Simulation summary

DFT-PBEsol predicts that monoclinic CuHgTlTe3 (Cm) has a K0 of 44 GPa.
DFT-PBEsol gives tetragonal ZrNb2CN2 (I4mm) a K0 of 291 GPa.
MACE-MPA-0 (machine-learned potential) gives Sc2BiSbO8 (Immm) a K0 of 162 GPa.
DFT-PBEsol predicts that Sc3InN4 (Pmmm) has a K0 of 204 GPa.
PET-OMAD-S (machine-learned potential) predicts that cubic Mg4Pt3AuSb4 (P-43m) has a K0 of 89 GPa.
DFT-PBEsol gives hexagonal Ba2Zn2SiSn (P-6m2) a K0 of 44 GPa.
DFT-PBEsol predicts that rhombohedral silver orthotellurate (R-3) has a K0 of 69 GPa.
PET-OMAD-S (machine-learned potential) predicts that tetragonal Mo2RhNi (P4/mmm) has a K0 of 248 GPa.